Compound, Case, Functional, Remark, "Nitrogen absorption energy (gas reference: NH3 minus 3/2 H2, negative for exothermic uptake) [eV]", Relative energy (on-surface nitrogen taken as zero) [eV]
subsurface N (interstitial) at stepped Ru(10-15), "energetically most favourable site up to 2.15 Å into the slab, at 1.0 N atoms per square nanometre", rev-vdW-DF2, this method missed its lab check on pure metals, 1.15, 1.66